Calculated properties

Formula & Symmetry & Case & Theory & Result & experiment \\
\hline
CoCu3Al4 & Im-3m & - & r²SCAN & root mean square Fermi velocity 7.81 10⁵ m/s; unscreened plasma frequency along a 5.81 eV; b-axis plasma frequency 5.81 eV; plasma energy along the c direction 5.81 eV & - \\
yttrium gallium garnet (Y$_{3}$Ga$_{5}$O$_{12}$) & No. 230 & - & HSE06 & theoretical band gap E$_{g}$ 5.36 eV & band gap = 6.6 eV (garnet, 298 K) \\
W5CoB18 & P3m1 & - & r²SCAN & average volume per atom 9.0 Å3/atom & - \\
K$_{5}$La$_{4}$Si$_{4}$O$_{16}$F & No. 82 & - & r²SCAN & average volume per atom 14.4 Å3/atom & - \\
ZnAlSbTe & No. 160 & - & r²SCAN & mass density 4.88 g/cm^3; energy relative to the most stable decomposition products 9 meV/atom; cohesive energy (E$_{coh}$) 2.88 eV atom⁻¹ & - \\
Bi$_{2}$Ge$_{2}$Se$_{5}$(0001) slab & No. 164 & - & the study of adsorption in HSE06+D4 (starting from r2SCAN's structures) & adsorption energy E$_{ads}$ of CO calculated using HSE06 with the D4 dispersion correction -0.13 eV & - \\
Sr2SnO4 & Cmce & interstitial Se & the study of a defect (r2SCAN, against HSE06's band edges) & energy of formation of the defect with the Fermi energy at the gap centre, in the growth limit that favours it 3.59 eV; formation energy of the interstitial with the Fermi level at midgap, referenced to the pure element 3.08 eV & - \\
Sr$_{8}$Ca$_{15}$ScSb$_{16}$ & No. 8 & - & HSE06 & mass density 3.77 g/cm^3; energy relative to the most stable decomposition products 19 meV/atom & - \\